HSE06 gives a pair made of Hf-site Mg and Hf-site Nb in monoclinic HfO2 (most favourable atomic arrangement for each defect charge) (remark: the pair may not be bound; the supercell may bias an open shell's anisotropy; not checked against measurements) a lowest of the three principal elastic dipole components, charge -3, Fermi level pinned to the VBM (positive = lattice dilation) of -0.4 eV, an intermediate principal value of the elastic dipole tensor (positive = expansive) for charge state -3, Fermi level at the VBM of 0.9 eV and a highest principal component of the elastic dipole tensor, P_max (charge state -3, Fermi level at the valence band maximum, positive for expansion of the host) of 13.3 eV.